Calculated properties

Calculations on a Si dangling bond (backed by two Si and one Ge, a centre of the Pb family) with added CH3 near the interface of SiO2 on Si0.75Ge0.25(001) coherently strained to Si (located in Si0.75Ge0.25, interface 1 at a distance of 0.9 Å) with r2SCAN meta-GGA (remark: one site in one model; its depth differs with its charge; this method missed its lab check) yield a relaxed C-H bond length, charge 0 of 1.086 Å, a carbon–hydrogen harmonic stretching wavenumber, charge state 0 of 3140 1/cm, a C-H stretching-mode wavenumber including anharmonicity, charge state 0 of 3024 1/cm, a harmonic C–D stretching frequency, charge state 0 of 2305 1/cm and an anharmonic fundamental C–²H stretch wavenumber, charge state 0 of 2242 1/cm.
With r2SCAN meta-GGA, we obtain for C on N's site with added H near the interface of pseudomorphic Al0.25Ga0.75N on GaN(0001) (4.2 Å into the GaN from interface 1, the Ga face, (0001), of GaN against Al0.25Ga0.75N) (remark: one site in one model; this method missed its lab check) a relaxed C-H bond length, charge 0 of 1.095 Å, a carbon–hydrogen harmonic stretching wavenumber, charge state 0 of 3017 1/cm, a C-H stretching-mode wavenumber including anharmonicity, charge state 0 of 2884 1/cm, a harmonic C–D stretching frequency, charge state 0 of 2215 1/cm and an anharmonic fundamental C–²H stretch wavenumber, charge state 0 of 2143 1/cm.